First-principles data

With MACE-MPA-0 (machine-learned potential), we obtain for MnSbSe2I (space group C2/m, No. 12) (+3% biaxial strain in the (001) plane) a ΔE vs. the undeformed cell of 7.625 meV per atom and an average in-plane normal stress (+ tensile, − compressive) of 1.371 GPa.
Calculations on Zn2SSe (space group P3m1, No. 156) (+3% biaxial strain in the (0001) plane, other dimensions held) with SevenNet-l3i5 (machine-learned potential) yield a ΔE vs. the undeformed cell of 16.85 meV per atom and an average in-plane normal stress (+ tensile, − compressive) of 3.813 GPa.
With MACE-MPA-0 (machine-learned potential), we obtain for Ta2AsP (space group Imm2, No. 44) (-3% biaxial strain in the (001) plane, other dimensions held) a ΔE vs. the undeformed cell of 53.44 meV per atom and an average in-plane normal stress (+ tensile, − compressive) of -18.96 GPa.
With DFT-PBE, we obtain for Ge6SSe2Te3 (space group C2, No. 5) (-0.5% biaxial strain in the (001) plane) a ΔE vs. the undeformed cell of 0.329 meV per atom and an average in-plane normal stress (+ tensile, − compressive) of -0.304 GPa.
Calculations on Hg2Zn2S3Se (space group Pmm2, No. 25) (+0.8% uniaxial strain along [100]) with Stillinger-Weber (force field) yield a ΔE vs. the undeformed cell of 0.357 meV per atom and a uniaxial tensile stress (negative in compression) of 0.624 GPa.
Calculations on Cd6Ca2SiGe (space group P4mm, No. 99) (-0.8% uniaxial strain along [001]) with MACE-MPA-0 (machine-learned potential) yield a ΔE vs. the undeformed cell of 0.225 meV per atom and a uniaxial tensile stress (negative in compression) of -0.363 GPa.
With SevenNet-0 (machine-learned potential), we obtain for HfZr2TiO8 (space group C222) (+1.2% biaxial strain in the (001) plane) a ΔE vs. the undeformed cell of 2.178 meV per atom and an average in-plane normal stress (+ tensile, − compressive) of 2.090 GPa.
With DFT-r2SCAN, we obtain for Hg2SSe (space group P3m1, No. 156) (+2% uniaxial strain along [0001]) a ΔE vs. the undeformed cell of 2.077 meV per atom and a uniaxial tensile stress (negative in compression) of 1.243 GPa.